Mg3Au2Zn [Cmmm] by TM (remark: doubtful: it includes the strain energy of another functional's geometry) -> formation energy per atom -0.35 eV per atom
rhombohedral Al4Rh3 [R-3m] by LDA (remark: doubtful: it includes the strain energy of another functional's geometry) -> formation energy per atom -0.91 eV per atom
trigonal AlPSSi [P3m1] by rSCAN (remark: doubtful: it includes the strain energy of another functional's geometry) -> formation energy per atom -0.62 eV per atom
Fe5Ir [Amm2] by TM (remark: doubtful: it includes the strain energy of another functional's geometry) -> formation energy per atom 0.10 eV per atom